Computed values

formula	symmetry	case	theory	remark	result
TaCoB₂	Pnma	-	DFT (r2SCAN)	-	magnetic moment 0.00 μB/atom
Nb₂V₁₀Au₃Hg	Pmmm	temperature: 300	Boltzmann equation in PET-OMat, on a structure that the potential relaxed and DFT didn't	without scattering by electrons or spins; metallic, and in good metals electrons carry most of the heat; the lattice part leaves out scattering by electrons, so may be too high	mean lattice thermal conductivity at 300 K by the Boltzmann equation in a learned potential 7.50 W/(m K); lattice thermal conductivity in its best direction at 300 K by the Boltzmann equation in a learned potential 8.91 W/(m K); lattice thermal conductivity in its worst direction at 300 K by the Boltzmann equation in a learned potential 5.32 W/(m K); ratio of the best direction's lattice thermal conductivity to the worst's at 300 K by the Boltzmann equation in a learned potential 1.67; mean lattice thermal conductivity with one isotope of each element at 300 K by the Boltzmann equation in a learned potential 7.54 W/(m K); lattice thermal conductivity along a at 300 K by the Boltzmann equation in a learned potential 5.32 W/(m K)
InOsO₄	I4₁md	-	DFT (r2SCAN)	-	calculated band gap 0.41 eV
ordered MgSe₀.₆S₀.₄	C2	-	r2SCAN+rVV10	-	magnetic moment 0.00 μB/atom
Cr₃Ni₃Pd	P4/mmm	-	DFT (r2SCAN)	-	formation energy 0.00 eV/atom
TaNb₂N₅(110)	Cmcm	-	DFT (r2SCAN)	-	surface energy 1.12 J/m2
AlMo₄N₅	I4/mmm	-	DFT (r2SCAN)	-	formation energy -0.49 eV/atom
Pt₄Au₅P	Cmmm	-	DFT (r2SCAN)	-	volume 16.4 Å³/atom
dinickel nitride (Ni₂N)	P4/mmm	-	DFT (r2SCAN)	-	density 7.79 g/cm³; energy above competing phases 95 meV/atom; cohesive energy 4.61 eV/atom; states at Fermi level 0.66 per eV per atom
Cu₂Hg₂SnSe₅	C2	-	r2SCAN+rVV10	-	volume 25.1 Å³/atom
Mn₂Cu₃Ga	R3̄m	-	DFT (r2SCAN)	-	density 7.72 g/cm³; energy above competing phases -46 meV/atom; cohesive energy 3.67 eV/atom; states at Fermi level 0.10 per eV per atom
InZrN	P4̄m2	-	DFT (r2SCAN)	-	magnetic moment 0.00 μB/atom